First-principles data

W/o-Hf₀.₅Zr₀.₅O₂/W stack in short circuit ((001)-oriented Pca2_1 film, (110)-oriented metal), 8 cation planes thick, ordered alloy, bcc W strained to fit the film, abrupt single-domain model, polarization counted from cubic fluorite, with Mo in place of all the outermost cations and 1 O added for each outermost cation at its top interface, polarized toward the top interface by PBEsol on r²SCAN+rVV10 geometries (remark: not checked against measurements) → shift of the top interface's electron barrier from the stoichiometric interface's 0.14 eV
metal-ferroelectric-metal stack of (001)-oriented P4mm BaTiO₃ and Pt(001) electrodes at zero bias, 17 cation planes thick, ending in BaO, fcc Pt strained to fit the film, abrupt single-domain model, with Ca in place of all the outermost cations at its top interface, polarized away from the top interface, reached by spontaneous reversal from the opposite polarity by LDA on r²SCAN+rVV10 geometries (remark: not checked against measurements) → shift of the top interface's electron barrier from the stoichiometric interface's (with the stoichiometric capacitor polarized the opposite way) -0.05 eV
orthorhombic (Pca2_1) Hf₀.₅Zr₀.₅O₂(001) ferroelectric capacitor with Ti-terminated TiN(111) electrodes at zero bias, 8 cation planes thick, ordered alloy, rock-salt TiN strained to fit the film, single domain, polarization counted from cubic fluorite, with Si in place of all the outermost cations at its top interface, polarized toward the top interface by RPBE on r²SCAN+rVV10 geometries (remark: not checked against measurements; an interface reacted; the reference film became distorted at an interface) → shift of the top interface's electron barrier from the stoichiometric interface's 0.03 eV
short-circuited Ir(111)/Hf₀.₅Zr₀.₅O₂(111)/Ir(111) capacitor with the film in the ferroelectric Pca2_1 phase, 6 cation planes thick, ordered alloy, fcc Ir strained to fit the film, abrupt single-domain model, polarization counted from cubic fluorite, with 1/2 O added for each outermost cation at its top interface, polarized toward the top interface by RPBE on r²SCAN+rVV10 geometries (remark: not checked against measurements) → shift of the top interface's electron barrier from the stoichiometric interface's 0.31 eV